At the DFT (r2SCAN) level, C13H11Br2N2Sb in Cm (+2% isotropic strain within the (001) plane) (remark: doubtful) shows a m_e* of 3.80 m_0.

According to DFT (r2SCAN), Cu4ZnHgGe2S2Se6 in Cm (+3% isotropic strain within the (001) plane) has a volume of 22 Å³/atom.

According to PBEsol+DMFT, NiAgIr6 in P4/mmm (lattice parameters set to PtAgIr6 values) has a largest paramagnetic-state d-shell local moment at long times of 0.291 μB, a largest instantaneous d-shell moment m_inst of 1.087 μB and a mass enhancement m*/m of 1.123.

According to GW (G0W0@r²SCAN), CuAlTe2 in Ama2 has a calculated bandgap energy of 0.6 eV. Measurements on CuAlTe2 (I-42d) find a band gap of 2.06 eV.

At the HSE06+D3(BJ) level, C13H12N2O2 in P-1 (at 2 GPa) shows a wavenumber of the lowest-lying optical phonon at the Brillouin zone centre (negative if imaginary) of 59.91 cm⁻¹.

According to DFT (r2SCAN), Lu2SSe2 in Immm has a maximum first-shell Lu–neighbour separation r_max of 2.795 Å.

At the DFT (PBEsol) level, TaV2Ni6Hg3 in Cmmm shows a bulk elastic modulus of 170 GPa.

According to SCAN+rVV10, Ga2Al2NP3 in Cm has a calculated bandgap energy of 0.7 eV.